First-principles data

Rh3Al16 (space group Ccce) / r2SCAN meta-GGA / mean Bader basin volume (Rh) 36.6 Å³ / mean Bader basin volume (Al) 12.7 Å³
PrGdCu2O2Se2 (space group P4mm) / r2SCAN meta-GGA / distance to the next valence band of its spin 0.00 eV
Sr2PtZn3Ge4 (space group P-4m2) / r2SCAN meta-GGA / electrons per atom (filled shells, Pt 5d) 9.1 / band centre from the Fermi level (filled shells, Pt 5d) -3.36 eV / electrons per atom (filled shells, Zn 3d) 9.9 / band centre from the Fermi level (filled shells, Zn 3d) -7.69 eV / electrons per atom (filled shells, Ge 4s) 1.7 / band centre from the Fermi level (filled shells, Ge 4s) -8.58 eV
CuAu3Zn2 (space group Cmmm) / r2SCAN meta-GGA / density 14.3 g/cm³
MgNiB4 (space group Cmmm) / r2SCAN meta-GGA / mean Bader basin volume (Mg) 5.0 Å³ / mean Bader basin volume (Ni) 9.7 Å³ / mean Bader basin volume (B) 9.3 Å³
Ce4ZrO10 (space group R-3m) / r2SCAN shifted to the HSE06 gap / refractive index at 589 nm (across c) 2.48 / refractive index at 589 nm (along c) 2.51
Hf3Zr3GeSb2 (space group P-62m) / r2SCAN meta-GGA / interband ε2 (0.5 eV) 33 / interband ε2 (0.75 eV) 39 / interband ε2 (1 eV) 30 / interband ε2 (1.25 eV) 40 / interband ε2 (1.5 eV) 33 / interband ε2 (2 eV) 25
Lu3Au3Sb4 (space group I-43d) / r2SCAN meta-GGA / formation energy -0.79 eV per atom
LaCu2Al4Si (space group P4/nmm) / r2SCAN meta-GGA / states at the Fermi level per eV per atom of its element (La 5d) 0.27 / states at the Fermi level per eV per atom of its element (La 4f) 0.092 / states at the Fermi level per eV per atom of its element (Cu 3d) 0.049 / states at the Fermi level per eV per atom of its element (Al 3p) 0.14 / states at the Fermi level per eV per atom of its element (Si 3p) 0.18
Mg6Rh (space group Cmcm) / r2SCAN meta-GGA / formation energy -0.20 eV per atom
CaBi2B4O10 (space group P-1) / HSE06 hybrid DFT / theoretical least direct gap 4.91 eV / theoretical band gap with spin-orbit coupling 4.22 eV / theoretical least direct gap with spin-orbit coupling 4.30 eV
TiMnCu4Al2 (space group P4/mmm) / r2SCAN meta-GGA / quadrupole coupling size (Mn) 2.93 MHz / highest NQR line (Mn) 0.878 MHz / field gradient Vzz (Cu) 0.07 ×10²¹ V/m² / field gradient's asymmetry (Cu) 0.72 / quadrupole coupling size (Cu) 0.361 MHz / highest NQR line (Cu) 0.196 MHz